Simulation summary

RPBE gives a 2-atom Ta cluster on Co(0001) (lowest form found, unreacted with the surface) (remark: the same calculation in r2SCAN+rVV10 missed its lab check) an energy gain per atom on clustering of isolated adatoms (positive if clustering is favorable) of 0.00 eV, a ΔE for detaching one adatom to infinite separation on the surface of 0.00 eV, a formation energy per metal atom (reference: bulk metal) of 1.47 eV and an Eb = (E_slab + n E_atom − E_cluster/slab)/n of 6.01 eV. PBEsol predicts that graphene-supported Cu_6 cluster (lowest total energy among the structures sampled, no cluster-surface reaction) (remark: the same calculation in r2SCAN+rVV10 missed its lab check) has an energy gain per atom on clustering of isolated adatoms (positive if clustering is favorable) of 1.75 eV, a ΔE for detaching one adatom to infinite separation on the surface of 2.39 eV, a formation energy per metal atom (reference: bulk metal) of 1.77 eV, an Eb = (E_slab + n E_atom − E_cluster/slab)/n of 2.30 eV, an energy required to break up into separate 4- and 2-atom clusters on the surface of 2.29 eV and an energy required to break up into separate 3- and 3-atom clusters on the surface of 2.53 eV. rev-vdW-DF2 predicts that a supported Mo_4 cluster on a single layer of WSe2 (lowest total energy among the structures sampled, no cluster-surface reaction) (remark: the same calculation in r2SCAN+rVV10 missed its lab check; rests on an intact structure that is metastable against reacting with the surface) has an energy gain per atom on clustering of isolated adatoms (positive if clustering is favorable) of 2.67 eV, a ΔE for detaching one adatom to infinite separation on the surface of 3.83 eV, a formation energy per metal atom (reference: bulk metal) of 3.24 eV, an Eb = (E_slab + n E_atom − E_cluster/slab)/n of 3.52 eV and an energy required to break up into separate 2- and 2-atom clusters on the surface of 3.03 eV. PBEsol gives Ir cluster with 2 atoms on Ru(0001) (lowest total energy among the structures sampled, no cluster-surface reaction) (remark: the same calculation in r2SCAN+rVV10 missed its lab check) an energy gain per atom on clustering of isolated adatoms (positive if clustering is favorable) of 0.24 eV, a ΔE for detaching one adatom to infinite separation on the surface of 0.48 eV, a formation energy per metal atom (reference: bulk metal) of 1.26 eV and an Eb = (E_slab + n E_atom − E_cluster/slab)/n of 7.11 eV. PBEsol predicts that a 2-atom Ti cluster on TiN(111), with a full layer of O in the places of the next N (lowest form found, unreacted with the surface) (remark: the same calculation in r2SCAN+rVV10 missed its lab check; an idealized termination) has an energy gain per atom on clustering of isolated adatoms (positive if clustering is favorable) of -0.52 eV, a ΔE for detaching one adatom to infinite separation on the surface of -1.04 eV, a formation energy per metal atom (reference: bulk metal) of 0.01 eV and an Eb = (E_slab + n E_atom − E_cluster/slab)/n of 5.81 eV. PBEsol predicts that a 4-atom ruthenium nucleus on the clean RuO2(110) surface (lowest total energy among the structures sampled, no cluster-surface reaction) (remark: the same calculation in r2SCAN+rVV10 missed its lab check; the slab's magnetism may be an artefact) has an energy gain per atom on clustering of isolated adatoms (positive if clustering is favorable) of 1.22 eV, a formation energy per metal atom (reference: bulk metal) of 1.85 eV and an Eb = (E_slab + n E_atom − E_cluster/slab)/n of 5.91 eV. rev-vdW-DF2 predicts that a cluster of 3 Cu atoms on Si(100)-(2×1) whose dimers each bear one NH2 group and one H atom, with the NH2 groups confined to one side of the row (lowest total energy among the structures sampled, no cluster-surface reaction) (remark: the same calculation in r2SCAN+rVV10 missed its lab check; an atom lies within the surface; may include a change of the surface itself; includes the cost of raising sunken adatoms to the surface; rests on an intact structure that is metastable against reacting with the surface; the flat form may be barely stable, or a saddle) has an energy gain per atom on clustering of isolated adatoms (positive if clustering is favorable) of 0.67 eV and a ΔE for detaching one adatom to infinite separation on the surface of 0.98 eV. RPBE gives a 2-atom ruthenium nucleus on the clean RuAl(110) surface (lowest total energy among the structures sampled, no cluster-surface reaction) (remark: the same calculation in r2SCAN+rVV10 missed its lab check) an energy gain per atom on clustering of isolated adatoms (positive if clustering is favorable) of 0.22 eV, a ΔE for detaching one adatom to infinite separation on the surface of 0.44 eV, a formation energy per metal atom (reference: bulk metal) of 1.20 eV and an Eb = (E_slab + n E_atom − E_cluster/slab)/n of 4.78 eV. RPBE gives a 6-atom Pt cluster on bare ZrN(100) (lowest form found, unreacted with the surface) (remark: the same calculation in r2SCAN+rVV10 missed its lab check; a larger cell may hold a lower, longer shape) an energy gain per atom on clustering of isolated adatoms (positive if clustering is favorable) of 0.33 eV, a ΔE for detaching one adatom to infinite separation on the surface of 0.63 eV, a formation energy per metal atom (reference: bulk metal) of 0.12 eV, an Eb = (E_slab + n E_atom − E_cluster/slab)/n of 4.71 eV, an energy required to break up into separate 4- and 2-atom clusters on the surface of 0.86 eV and an energy required to break up into separate 3- and 3-atom clusters on the surface of 0.71 eV. r2SCAN+rVV10 predicts that a 3-atom Mo cluster on monolayer 1T-HfS2 (lowest form found, unreacted with the surface) (remark: this method missed its lab check; rests on an intact structure that is metastable against reacting with the surface) has an energy gain per atom on clustering of isolated adatoms (positive if clustering is favorable) of 0.08 eV, a ΔE for detaching one adatom to infinite separation on the surface of 0.84 eV, a formation energy per metal atom (reference: bulk metal) of 2.83 eV and an Eb = (E_slab + n E_atom − E_cluster/slab)/n of 3.16 eV. PBEsol gives a 4-atom In cluster on hydroxylated α-Al2O3(0001), with 15.3 bridging OH per nm² (lowest form found, unreacted with the surface) (remark: the same calculation in r2SCAN+rVV10 missed its lab check) an energy gain per atom on clustering of isolated adatoms (positive if clustering is favorable) of 0.84 eV, a ΔE for detaching one adatom to infinite separation on the surface of 1.59 eV, an Eb = (E_slab + n E_atom − E_cluster/slab)/n of 1.71 eV and an energy required to break up into separate 2- and 2-atom clusters on the surface of 1.96 eV. RPBE predicts that Cu cluster with 2 atoms on W(110) (lowest total energy among the structures sampled, no cluster-surface reaction) (remark: the same calculation in r2SCAN+rVV10 missed its lab check) has an energy gain per atom on clustering of isolated adatoms (positive if clustering is favorable) of 0.07 eV, a ΔE for detaching one adatom to infinite separation on the surface of 0.13 eV, a formation energy per metal atom (reference: bulk metal) of -0.10 eV and an Eb = (E_slab + n E_atom − E_cluster/slab)/n of 3.14 eV.